gas-phase DI channel e⁻ + GaF2(OH) → 2e⁻ + GaF(OH)⁺ + F by B2GP-PLYP-D3(BJ)//ωB97X-D3(BJ) (remark: not checked against measurements) -> thermodynamic energy threshold E_thr at 0 K 13.69 eV
reaction cyclo[C(CH2CH3)(O)CHCHCHCHCH]* → PhEt* + O* on Ru(0001), PhEt: ethylbenzene by optB88-vdW//rev-vdW-DF2 (remark: the same calculation in rev-vdW-DF2 missed its lab check) -> ETS − EIS, with the adsorbed reactant as initial state 0.34 eV